B3LYP-D4/C-PCM with no outer waters run on [Cu(C4H4O6)(H2O)3] in aqueous solution, octahedral, doublet, ligand bound by 1 alcohol OH and 2 carboxyl O, protonated at alcohol O and coordinated alcohol O; ligand, in any protonation state: L-tartrate finished: highest harmonic vibrational frequency = 3844 cm^-1
DFT (r2SCAN) run on amorphous InGaZnO4 generated with a cooling rate of 270 K/ps, O atom (bonded to 2 In and 2 Zn; 3.65 Å from the defect) at interstitial H (charge +1; as a hydroxyl; nearest metals In at 2.7 Å, Zn at 2.8 Å, In at 2.8 Å, In at 3.1 Å and In at 3.1 Å) (remark: such values missed their lab check; a learned potential made the glass; includes a lasting rearrangement of the glass; the sign means little, as η is near 1) finished: C_Q(¹⁷O) = 3.62 MHz, asymmetry parameter η of the electric field gradient tensor = 1